Computed values

Within ωB97X-D3(BJ), gaseous FeI2(CO)3⁺ (doublet, rearranged, cation of: tricarbonyldiiodoiron) (remark: a ground state's spin is unsure; lacks the spin-orbit correction) is found to have a shortest Fe-I distance of 2.514 Å and a shortest Fe-C distance of 1.869 Å. Within r2SCAN on r2SCAN+rVV10 geometries, a C atom (bonded to 2 O and C) of intact adsorbed CF3COOH on bare (111)-oriented copper surface (adsorption density 1.14 nm⁻²) is found to have a Bader charge of C (ground state) of 1.71 e, a Bader charge of C (with the core hole, counting its charge) of 0.46 e and an adsorbate's gain of Bader electrons with the core hole (which overstates the charge transfer) of 1.00. The reaction NH2* + imidazole → N2C3H3* + NH3 on a-Si3N4 with 4.3 NH2/nm² and 4.3 NH/nm² (supercell area of 1.16 nm²) was studied in ωB97M-V//r2SCAN+rVV10 (remark: not checked against measurements; its edge-sharing tetrahedra may be unusually reactive; one patch of a glass that a learned potential made; other bonds change too; the slab has a lower form), where its reaction energy (from the separated reactants to the adsorbed products) equals -0.66 eV, its reaction energy (from the separated reactants to the separated products) equals -0.47 eV and its desorption energy of the gaseous product equals 0.19 eV. Cl_O in amorphous In-Ga-Zn-O (In:Ga:Zn = 1:4:1) (O site originally coordinated by three Ga atoms at 1.88, 1.89 and 2.00 Å) was studied in r²SCAN (remark: a learned potential made the glass; not checked against measurements; one site in one model; may include the glass's own relaxation; the ion has left its site, so it's more like an interstitial near a neutral vacancy; includes a lasting rearrangement of the glass), where its transition level below conduction band (+1/-1) equals -0.34 eV. Within r²SCAN, interstitial H next to interstitial H in wurtzite AlN (space group P63mc) (charge 0, C3v symmetry, local vibrational mode: the 3rd highest of 3, mainly a rattling of the whole H2 molecule) is found to have a share of the mode's kinetic energy (on the other of the defect's two H) of 0.42, a share of the mode's kinetic energy (on one of the defect's two H) of 0.40 and an angle of the motion from the c axis (for the other of the defect's two H) of 0 degrees. Within LAK on r2SCAN geometries, an O atom (neighbours Ga at 1.80 Å (which has 3 O), Ga at 1.87 Å (4 O), In at 2.37 Å (5 O); 2.24 Å from the defect) at an O vacancy (charge +1; the missing O was bonded to 2 In, 1 Ga and 1 Zn; nearest metals Ga at 1.6 Å, Zn at 2.0 Å, In at 2.1 Å, In at 2.5 Å and Zn at 3.3 Å) in amorphous InGaZnO4 (cooled at 3 K/ps) (remark: not checked against measurements; a learned potential made the glass; this form is never the stable one in HSE06) is found to have an isotropic ¹⁷O hyperfine coupling of -39.7 MHz, a principal ¹⁷O hyperfine value (smallest in size) of -28.1 MHz, a principal ¹⁷O hyperfine value (middle in size) of -28.3 MHz and a principal ¹⁷O hyperfine value (largest in size) of -62.8 MHz. Within r2SCAN+rVV10, a free-standing (101) film of 6 cation layers cut from tetragonal (P42/nmc) HfO2 (indexed on a 3.6 × 3.6 × 5.2 Å cell, bare) (remark: not checked against measurements) is found to have a spacing between cation layers 1 and 2 (counted from the surface, mean of both faces) of 2.876 Å, a spacing between cation layers 2 and 3 (counted from the surface, mean of both faces) of 2.924 Å and a spacing between cation layers 3 and 4 (counted from the surface, mean of both faces) of 2.925 Å. Within PBEsol ΔSCF on r2SCAN+rVV10 geometries, a Si atom (in H6NSi2; bonded to 3 H and N; one of 2 alike) of reacted trisilylamine (split into H6NSi2 (on Si) and SiH3 (on O)) on dehydrated amorphous SiO2 with strained, exposed Si sites and 1.4 free OH/nm² (adsorption density 0.69 nm⁻²) (remark: its lab check passed, but had no case like this; one small patch, and a learned potential made the glass; the surface is metastable, as it has a lower form; other products may be lower) is found to have a core-level Si 2p3/2 binding energy (from the vacuum level of the adsorbate-free surface, calibrated to one measured line) of 106.84 eV and a core-level Si 2p3/2 binding-energy shift (relative to the substrate's own line) of -1.73 eV. Within transition-state theory on ωB97M-V//r2SCAN+rVV10, the reaction H* + H* → H2(g) (recombinative desorption) at the two atoms of one dimer (Si-H and C-H) on hydrogen-passivated silicon (001) surface with 2×1 periodicity (surface supercell of 2.36 nm²) (remark: r2SCAN+rVV10 missed its lab check on barriers) is found to have a log10 of the rate constant of crossing the barrier in s⁻¹ (400 °C) of -10.3, a log10 of the rate constant of crossing the barrier in s⁻¹ (600 °C) of -4.8, a log10 of the rate constant of crossing the barrier in s⁻¹ (800 °C) of -1.3 and a log10 of the rate constant of crossing the barrier in s⁻¹ (1000 °C) of 1.0. Within rev-vdW-DF2, CH2CHC(O)CHC(ads) on Ru(0001) is found to have a shortest bond from adsorbate C to surface Ru of 2.01 Å, a shortest bond from adsorbate O to surface Ru of 2.04 Å, a longest C-C bond length within the adsorbate of 1.47 Å and a C-O bond length within the adsorbate of 1.31 Å. Indium substituting for zinc paired with nitrogen substituting for oxygen in OZn (charge 0, atom: N with 3 Zn at 1.93 Å and 1 In at 2.04 Å, part of the defect) was studied in PBEsol ΔSCF on r2SCAN geometries (remark: such values missed their lab check), where its core-level N 1s binding-energy shift (relative to N on O's site at charge -1) equals 0.85 eV. the decomposition of surface-bound MoO2I2 to surface-bound MoOI2 and O on Mo(110) with 23.2 coadsorbed B atoms per nm² (A = 1.12 nm²) was studied in harmonic transition-state theory on rev-vdW-DF2 (remark: this method missed its lab check on clean surfaces' barriers; the path may rise further; only an estimate, as no saddle converged; may be too fast, as any rise to the separated fragments isn't counted), where its log10 of the forward rate constant in s⁻¹ (200 °C) equals 10.4, its log10 of the forward rate constant in s⁻¹ (300 °C) equals 10.7, its log10 of the forward rate constant in s⁻¹ (400 °C) equals 10.9 and its log10 of the reaction probability per collision from the gas (300 °C) equals 0.0. the gas-phase reaction LaCp3(NCMe) → LaCp3 + MeCN (NCMe: acetonitrile) was studied in ωB97M(2)//PBE0-D3(BJ) (remark: not checked against measurements), where its bond dissociation enthalpy at 298 K equals 68.7 kJ/mol. Within HSE06 on r2SCAN geometries, an In atom (bonded to 6 O; 3.97 Å from the defect) at an O vacancy holding two H (charge +2; as one H on metal and a hydroxyl; the missing O was bonded to 1 In and 3 Zn; nearest metals Zn at 2.0 Å, Zn at 2.3 Å, Zn at 2.4 Å, In at 2.4 Å and Zn at 3.2 Å) in amorphous oxide of In and Zn in the atomic ratio 1:3 (remark: such values missed their lab check, which had only other elements; a learned potential made the glass) is found to have a quadrupole coupling C_Q of ¹¹⁵In of -101 MHz. Within scalar-relativistic MP2, a free pair of neutral beryllium and rhodium atoms (lowest-energy state found, with respect to the isolated atoms) (remark: not checked against measurements) is found to have an interaction energy (1.5 Å apart) of -0.910 eV and an interaction energy (1.6 Å apart) of -1.998 eV. Sb on Si's site next to interstitial H in diamond cubic Si (space group Fd-3m) (net spin 0 μB at charge +2 and 1 μB at charge +1) was studied in r2SCAN + one-dimensional multiphonon theory with HSE06 coupling (remark: one charge is never the lowest (negative U); the pair isn't bound at some charges; from an extrapolated curve; other routes probably dominate; such values missed their lab check badly, and real capture can be far faster), where its direct multiphonon capture cross-section at 300 K (electron capture at charge +2) equals 1.1e-18 cm². Within HSE06 on r2SCAN geometries, an O atom (bonded to 1 Ga and 3 Zn; 3.29 Å from the defect) at an O vacancy holding two H (charge +2; as one H on metal and a hydroxyl; the missing O was bonded to 3 In; nearest metals In at 2.1 Å, In at 2.5 Å, Zn at 2.8 Å, In at 2.9 Å and Zn at 3.4 Å) in amorphous mixed oxide of indium, gallium and zinc in the atomic proportions 4:2:3 (remark: such values missed their lab check; a learned potential made the glass) is found to have a quadrupole coupling C_Q of ¹⁷O of -3.92 MHz. P2W (space group Cmc21, No. 36) (r2SCAN-optimized geometry with lattice parameters a < c < b) was studied in r²SCAN, where its ballistic conductance per area (across the (111) plane) equals 0.189 ×10¹⁵ S/m². Within optB88-vdW//rev-vdW-DF2, the reaction SiHN(C(CH3)(NCH3))(CH3)* → SiN(C(CH3)(NCH3))(CH3)* + H* on Ir(111) (remark: the same calculation in rev-vdW-DF2 missed its lab check) is found to have an activation barrier from the adsorbed reactant of 0.87 eV. A Zn atom (bonded to 4 O; 2.50 Å from the defect) at interstitial H (charge +1; as a hydroxyl; nearest metals Ga at 2.4 Å, Zn at 2.5 Å, Zn at 2.5 Å, Ga at 2.7 Å and Ga at 2.8 Å) in amorphous oxide of Ga and Zn in the atomic ratio 2:1 was studied in LAK on r2SCAN geometries (remark: such values missed their lab check; a learned potential made the glass), where its quadrupole coupling C_Q of ⁶⁷Zn equals 21.0 MHz. the transition state of the gas-phase silylation Ru(C2H5)Cp(CO)2 + SiH4 → Ru(SiH3)Cp(CO)2 + C2H6 (on the S = 0 spin surface) was studied in ωB97X-D3(BJ), where its Ru-C distance (breaking bond) equals 2.18 Å, its Ru-C Mayer bond order (breaking bond) equals 0.79, its H-Si distance (breaking bond) equals 1.90 Å, its H-Si Mayer bond order (breaking bond) equals 0.27, its Ru-Si distance (forming bond) equals 2.39 Å and its Ru-Si Mayer bond order (forming bond) equals 0.82. O-covered NiAl(110) (CsCl structure type), 4.3 O atoms nm⁻², random deposition followed by annealing (averaged over 2 configurations, surface cell area 93 Å²) was studied in LAK + Boltzmann transport (remark: the same calculation in r2SCAN missed its lab check on pure metals), where its diffuseness 1 - p of electron scattering (share of drift momentum lost, 0 if specular) equals 0.840, its added resistivity times thickness per surface of a thick film (averaged over current directions) equals 11.69 μΩ cm nm, its added resistivity times thickness per surface of a thick film (current along [001]) equals 7.52 μΩ cm nm and its added resistivity times thickness per surface of a thick film (current along [1-10]) equals 15.88 μΩ cm nm. Within LDA on r2SCAN+rVV10 geometries, a free-standing (010) film of 6 cation layers cut from polar orthorhombic (Pca21) Hf0.5Zr0.5O2 (polar axis c, Hf and Zr in alternate planes, with 2 × (O replaced by NH) on each face per 27 Å² cell) (remark: not checked against measurements) is found to have a surface energy (mean of both faces, relative to the crystal and free NH3 and H2O at 0 K) of 2.94 J/m², an energy relative to the bulk monoclinic (P21/c) phase and free NH3 and H2O at 0 K of 854.3 meV per cation, an energy of the crystal that it was cut from relative to the bulk monoclinic (P21/c) phase of 43.3 meV per cation and an energy change from the bare film (per O replaced by NH, taking up NH3 and giving off H2O, negative if favorable) of 0.755 eV. Within LAK + Boltzmann transport, body-centred cubic tungsten (110) surface carrying one nitrogen adatom per surface cell (slab supercell with a 114 Å² surface area per side) (remark: the same calculation in r2SCAN missed its lab check) is found to have a diffuseness 1 - p of electron scattering (share of drift momentum lost, 0 if specular) of 0.326, an added resistivity times thickness per surface of a thick film (averaged over current directions) of 5.31 μΩ cm nm, an added resistivity times thickness per surface of a thick film (current along [001]) of 6.86 μΩ cm nm, an added resistivity times thickness per surface of a thick film (current along [1-10]) of 3.76 μΩ cm nm, a diffuse-scattering cross-section per defect of 33.8 Å² and a rise in resistivity times thickness over the clean surface's, scaled to one defect per nm² of 5.52 μΩ cm nm. SiI2 on Si-terminated tetragonal WSi2(112) was studied in rev-vdW-DF2 (remark: this method missed its lab check on binding energies; a pose with a barely broken bond is lower; some starts fell apart, so it may be short-lived), where its harmonic free energy of adsorption at 10 Pa (200 °C) equals -1.08 eV, its harmonic free energy of adsorption at 10 Pa (300 °C) equals -0.81 eV and its harmonic free energy of adsorption at 10 Pa (400 °C) equals -0.54 eV. gaseous NHBr2 (name: dibromoamine) was studied in ωB97M-V//ωB97X-D3(BJ), where its Br 4p share of the extra electron's orbital in the fragmented anion equals 94 %, its N 2p share of the extra electron's orbital in the fragmented anion equals 5 % and its root-mean-square radius of the extra electron's orbital in the fragmented anion equals 1.6 Å. the gas-phase reaction ZnMe(hfac) → ZnMe + hfac (hfac: hexafluoroacetylacetonato) was studied in CCSD(T)//PBE0-D3(BJ) (remark: not checked against measurements), where its bond dissociation enthalpy at 298 K equals 448.9 kJ/mol. An O atom (bonded to 3 In and 1 Ga at 1.93 to 2.26 Å) in amorphous mixed oxide of indium, gallium and zinc in the atomic proportions 2:1:1 (melt-quench model no. 6, without defects) was studied in LAK on r2SCAN geometries (remark: such values missed their lab check; a learned potential made the glass), where its quadrupole coupling C_Q of ¹⁷O equals 1.64 MHz. Within a collision-limit estimate on CCSD(T)//PBE0-D3(BJ), the gas-phase reaction AsCl2(NEtMe) → AsCl2 + NEtMe (remark: not checked against measurements) is found to have a log10 of an upper bound on the high-pressure rate constant in s⁻¹ (200 °C) of -8.4, a log10 of an upper bound on the high-pressure rate constant in s⁻¹ (300 °C) of -3.5 and a log10 of an upper bound on the high-pressure rate constant in s⁻¹ (400 °C) of -0.1. the gas-phase bond fission of AsOF3 yielding AsF3 + O was studied in PBE0-D3(BJ)//ωB97X-D3(BJ) (remark: not checked against measurements), where its bond dissociation energy at 0 K equals 2.67 eV. the gas-phase bond fission of WCl4Br yielding WCl3Br + Cl was studied in r2SCAN-D4//ωB97X-D3(BJ) (remark: not checked against measurements), where its bond dissociation energy at 0 K equals 2.90 eV. One Kr atom in hydrogenated a-C containing 36 atom % H (C96H54 supercell) (diffusion bottleneck in a single cell, its center 1.49 Å from the closest atom of the guest-free glass, closest contact d(Kr–H) = 1.94 Å) was studied in r2SCAN on r2SCAN+rVV10 geometries (remark: not checked against measurements; the glass is a bond-switching model), where its barrier to permeation (highest point of the easiest path through the glass, relative to the free gas) equals 4.57 eV and its barrier to diffusion (highest point of the easiest path through the glass, relative to the lowest site) equals 4.60 eV.